Simulation summary

| Crystal | Space group | Method | Mean interband ε2 from 800 to 2500 nm |
|---|---|---|---|
| ZnPt$_3$ | C2/m | r2SCAN | 45 |
| GaZn$_2$SrSi | I4mm | r2SCAN | 15 |
| Ta$_5$MgC$_6$ | C2/m | r2SCAN | 24 |
| Sn$_6$Ru$_4$Sm | I$\bar{4}$2m | r2SCAN | 15 |
| Rh$_2$SiSb | Pmn2$_1$ | r2SCAN | 11 |
| BiAu$_6$Pd$_2$ | C2/m | r2SCAN | 54 |
| Rh$_3$Ca$_2$Si$_5$ | C2/c | r2SCAN | 37 |
| In$_4$Rh$_5$Zr | P4/mmm | r2SCAN | 28 |
| Pd$_6$La$_2$As | C2/m | r2SCAN | 30 |
| Ga$_3$NiY$_2$ | Cm | r2SCAN | 32 |
| Rh$_2$Sr$_3$Sb$_3$ | Cmcm | r2SCAN+rVV10 | 18 |
| CrZrSi | P4/nmm | r2SCAN | 28 |